Computed values

PBEsol+DMFT gives the Cr2O3(010) surface (No. 71) (5.8 Å thick film) (remark: not the ground state) a largest lasting magnetic moment of any d shell in the paramagnetic regime of 2.892 μ_B and a maximum equal-time d-shell moment of 3.036 μ_B.
PBEsol+DMFT gives Cs2MgMnF6 (No. 123) a largest lasting magnetic moment of any d shell in the paramagnetic regime of 4.925 μ_B and a maximum equal-time d-shell moment of 4.933 μ_B.
PBEsol+DMFT gives a neutral indium-on-iridium antisite defect in Mg3Ir2RhIn3 (No. 189) (periodic cell with 27 atoms) a largest lasting magnetic moment of any d shell in the paramagnetic regime of 0.055 μ_B and a maximum equal-time d-shell moment of 1.093 μ_B.
PBEsol+DMFT gives As substituting for S (site 2 of 4) in NbW3S4Te4 (Pm) (1 in 8) a largest lasting magnetic moment of any d shell in the paramagnetic regime of 0.161 μ_B and a maximum equal-time d-shell moment of 1.702 μ_B.
PBEsol+DMFT gives a neutral aluminum-on-nickel antisite defect (site 2 of 5) in ordered Ni7Ga0.5Al0.5 (No. 123) (periodic cell with 32 atoms) a largest lasting magnetic moment of any d shell in the paramagnetic regime of 0.263 μ_B and a maximum equal-time d-shell moment of 1.046 μ_B.
PBEsol+DMFT gives TaWMo2 (Immm) a largest lasting magnetic moment of any d shell in the paramagnetic regime of 0.000 μ_B, a maximum equal-time d-shell moment of 1.736 μ_B and a quasi-particle mass in units of the bare band mass of 1.052.
PBEsol+DMFT predicts that the WCo(10-10) surface (No. 166) (5.4 Å thick film) has a largest lasting magnetic moment of any d shell in the paramagnetic regime of 0.707 μ_B, a maximum equal-time d-shell moment of 1.580 μ_B and a quasi-particle mass in units of the bare band mass of 1.752.
PBEsol+DMFT gives a neutral Mn-on-Cu antisite (next to 8 Al and 6 Cu) in MnCu3Al4 (P4/mmm) (32-atom cell) a largest lasting magnetic moment of any d shell in the paramagnetic regime of 2.632 μ_B and a maximum equal-time d-shell moment of 2.991 μ_B.
PBEsol+DMFT predicts that V6AlFeN2 (No. 38) has a largest lasting magnetic moment of any d shell in the paramagnetic regime of 0.382 μ_B, a maximum equal-time d-shell moment of 1.885 μ_B and a quasi-particle mass in units of the bare band mass of 1.380.
PBEsol+DMFT predicts that a bismuth substitutional on cobalt in Mn2CoGe (No. 216) (1 of 8 replaced) has a largest lasting magnetic moment of any d shell in the paramagnetic regime of 3.462 μ_B and a maximum equal-time d-shell moment of 3.632 μ_B.
PBEsol+DMFT predicts that WFe4Zn (No. 216) has a largest lasting magnetic moment of any d shell in the paramagnetic regime of 0.926 μ_B and a maximum equal-time d-shell moment of 1.983 μ_B.
PBEsol+DMFT gives HfPd6Ag (No. 123) a largest lasting magnetic moment of any d shell in the paramagnetic regime of 0.039 μ_B and a maximum equal-time d-shell moment of 0.596 μ_B.
PBEsol+DMFT predicts that TiMnPtAl (No. 216) has a largest lasting magnetic moment of any d shell in the paramagnetic regime of 0.139 μ_B and a maximum equal-time d-shell moment of 1.752 μ_B.
PBEsol+DMFT predicts that a rhenium substitutional on nickel in L10 NiFe (No. 123) (25% Re doping) has a largest lasting magnetic moment of any d shell in the paramagnetic regime of 1.547 μ_B and a maximum equal-time d-shell moment of 2.261 μ_B.
PBEsol+DMFT predicts that V substituting for In in φ-AgIn2 (I4/mcm) (1 in 16) has a largest lasting magnetic moment of any d shell in the paramagnetic regime of 3.435 μ_B and a maximum equal-time d-shell moment of 3.594 μ_B.
PBEsol+DMFT gives Li2NbVS4 (No. 38) a largest lasting magnetic moment of any d shell in the paramagnetic regime of 0.112 μ_B and a maximum equal-time d-shell moment of 1.857 μ_B.
PBEsol+DMFT gives the VW(100) surface (No. 65) (4.6 Å thick film) a largest lasting magnetic moment of any d shell in the paramagnetic regime of 0.769 μ_B, a maximum equal-time d-shell moment of 2.096 μ_B and a quasi-particle mass in units of the bare band mass of 1.329.
PBEsol+DMFT gives the (110) surface of Rh4Al (I4/m) (4.2 Å film) a largest lasting magnetic moment of any d shell in the paramagnetic regime of 0.230 μ_B, a maximum equal-time d-shell moment of 1.285 μ_B and a quasi-particle mass in units of the bare band mass of 1.352.
PBEsol+DMFT predicts that the AuCuF6(010) surface (No. 14) (5.5 Å thick film) has a largest lasting magnetic moment of any d shell in the paramagnetic regime of 0.975 μ_B and a maximum equal-time d-shell moment of 1.036 μ_B.
PBEsol+DMFT predicts that a neutral sulfur-site vacancy (site 6 of 8) in TaWV2S8 (No. 156) (periodic cell with 36 atoms) has a largest lasting magnetic moment of any d shell in the paramagnetic regime of 0.595 μ_B and a maximum equal-time d-shell moment of 1.858 μ_B.
PBEsol+DMFT gives the Y2Ni2Te(11-20) surface (No. 187) (4.0 Å thick film) a largest lasting magnetic moment of any d shell in the paramagnetic regime of 0.087 μ_B, a maximum equal-time d-shell moment of 0.998 μ_B and a quasi-particle mass in units of the bare band mass of 1.201.
PBEsol+DMFT predicts that Rh3Zn2Al (Cmmm) has a largest lasting magnetic moment of any d shell in the paramagnetic regime of 0.051 μ_B, a maximum equal-time d-shell moment of 1.091 μ_B and a quasi-particle mass in units of the bare band mass of 1.120.
PBEsol+DMFT gives a chromium substitutional on palladium (site 1 of 2) in Pd3NiSe4 (No. 84) (1 of 12 replaced) a largest lasting magnetic moment of any d shell in the paramagnetic regime of 4.130 μ_B and a maximum equal-time d-shell moment of 4.223 μ_B.
PBEsol+DMFT predicts that Ba2LaRuO6 (No. 148) (remark: not the ground state) has a largest lasting magnetic moment of any d shell in the paramagnetic regime of 2.404 μ_B and a maximum equal-time d-shell moment of 2.716 μ_B.
PBEsol+DMFT gives the MgFeF4(001) surface (No. 15) (7.1 Å thick film) a largest lasting magnetic moment of any d shell in the paramagnetic regime of 3.924 μ_B and a maximum equal-time d-shell moment of 3.934 μ_B.
PBEsol+DMFT predicts that the Cs2NiCl5(100) surface (No. 107) (10.8 Å thick film) has a largest lasting magnetic moment of any d shell in the paramagnetic regime of 1.056 μ_B and a maximum equal-time d-shell moment of 1.395 μ_B.
PBEsol+DMFT predicts that a cobalt substitutional on iron in Fe3GaSi2 (No. 191) (11.1% Co doping) has a largest lasting magnetic moment of any d shell in the paramagnetic regime of 1.019 μ_B and a maximum equal-time d-shell moment of 1.897 μ_B.
PBEsol+DMFT gives a neutral Nb vacancy in NbSeBr3 (P2/c) (40-atom cell) a largest lasting magnetic moment of any d shell in the paramagnetic regime of 0.400 μ_B and a maximum equal-time d-shell moment of 1.637 μ_B.
PBEsol+DMFT predicts that MgCo6SbAs3 (P-6m2) has a largest lasting magnetic moment of any d shell in the paramagnetic regime of 0.336 μ_B and a maximum equal-time d-shell moment of 1.442 μ_B.
PBEsol+DMFT gives a titanium substitutional on copper in chalcopyrite CuAlS2 (1 of 8 replaced) a largest lasting magnetic moment of any d shell in the paramagnetic regime of 2.588 μ_B and a maximum equal-time d-shell moment of 2.737 μ_B.
PBEsol+DMFT predicts that Ni4Zn (No. 166) has a largest lasting magnetic moment of any d shell in the paramagnetic regime of 0.322 μ_B, a maximum equal-time d-shell moment of 1.038 μ_B and a quasi-particle mass in units of the bare band mass of 2.179.
PBEsol+DMFT gives K2Ag2TiSe4 (C222) a largest lasting magnetic moment of any d shell in the paramagnetic regime of 0.020 μ_B and a maximum equal-time d-shell moment of 1.481 μ_B.